DFT results

OFR2 gives the trigonal RbLiGeF6(11-20) surface [#149] (thickness t = 10.4 Å) a valence band maximum below the vacuum level of 6.63 eV.
LDA predicts that Al substituting for Sn (site 2 of 3) in Sn3GeSi6 [R3m] (1 in 12) (remark: doubtful: it includes the strain energy of another functional's geometry) has a ΔE_sub of -0.01 eV.
PBEsol+DMFT predicts that a neutral gold vacancy (Vac(Au)) (site 2 of 4) in orthorhombic VAu6Cu [#47] (calculated in a cell of 32 atoms) has a largest lasting magnetic moment of any d shell in the paramagnetic regime of 3.287 Bohr magnetons and an instantaneous d-shell moment (maximum over sites) of 3.452 Bohr magnetons.
r²SCAN predicts that a substitutional potassium impurity at the lanthanum site (KLa) (3-fold site) in orthorhombic La7Pt2Te2 [#44] (1 in every 21 substituted) has a DOS within ~0.4 eV of E_F of 0.980 states/eV per atom.
r²SCAN+SOC gives Te substituting for Cl (site 2 of 2) in Cs2ZrI3Cl3 [Fmm2] (16.7% Te) (remark: doubtful) a computed largest gap near E_F of 0.710 eV.
LDA predicts that a substitutional platinum impurity at the silicon site (PtSi) in cubic perovskite strontium metasilicate (1 in every 8 substituted) (remark: doubtful: it includes the strain energy of another functional's geometry) has a ΔE_sub of 7.87 eV.
r²SCAN+D3(BJ) gives the (001) surface of CdAs2 [P41212] (20.6 Å film) a valence band maximum below the vacuum level of 4.72 eV.
r²SCAN gives Sr substituting for La (13-fold site) in La6CoTe2 [P31m] (1 in 18) (remark: doubtful: the cells may differ in a second way, such as a distortion that only some of them made, so their differences needn't come from the stated change) a ΔE_sub of 0.38 eV.
OFR2 gives a substitutional cobalt impurity at the nickel site (CoNi) (site 1 of 2) in tetragonal Ni2CuAl [#119] (1 in every 16 substituted) a DOS within ~0.4 eV of E_F of 0.749 states/eV per atom, a spin polarization P close to the Fermi level of -11.05 %, a total spin moment per cell of 1.646 Bohr magnetons and a highest spin magnetic moment among all atomic sites of 1.119 Bohr magnetons.
r²SCAN+SOC predicts that a neutral scandium vacancy (VSc) in tetragonal Sc4MoAl3 [#139] (pure-element reservoirs, 32-atom supercell) (remark: doubtful: it includes the strain energy of another functional's geometry) has a defect formation energy of 3.09 eV.
HSE06 gives Zn substituting for Cu in YCu6O8Cl [Fm-3m] (1 in 12) a DOS within ~0.4 eV of E_F of 0.314 states/eV per atom.
optB86b-vdW gives YbMn2Ge2 [I4/mmm] (remark: 4f moments left out) a magnetization M of 0.77 μ_B/atom.
r²SCAN+rVV10 gives a neutral gallium vacancy (VGa) (10-fold site) in trigonal Mg3Ag2Ga4Al2 [#164] (calculated in a cell of 44 atoms) a DOS within ~0.4 eV of E_F of 0.243 states/eV per atom.
HSE06 gives the (110) surface of NiVO4 [C2/c] (9.0 Å film) an electron affinity of 6.88 eV.
PBEsol predicts that the monoclinic bismuth oxyselenide(001) surface [#15] (thickness t = 11.5 Å) has a valence band maximum below the vacuum level of 5.90 eV. In the lab, Bi2O2Se (I4/mmm) shows an ionisation energy of 5.1 eV (n-type, valence band level).
rev-vdW-DF2 gives Hf2Mo2C3 [P-1] a DOS within ~0.4 eV of E_F of 0.407 states/eV per atom.